Q: What does GGA-PBEsol give for Nb3Mo2CrC5N (Cm) (remark: not the ground state; doubtful)?
A: The enthalpy of mixing ΔH_mix from the C2/m end members Nb3Mo2CrN6 and Nb3Mo2CrC6 is -11.76 meV per atom.